Computed values

initially bare Au(111), after adsorbing 4.6 F per nm², 0.87 nm² cell / r2SCAN+rVV10 (remark: from a provisional projection) / baseline mean ICOHP per surviving Au–Au back bond, prior to modification, surface Au that goes on to bond 1 added F -0.68 eV / bond-averaged ICOHP for intact back bonds from surface Au with 1 added F to neighboring Au, after modification -0.67 eV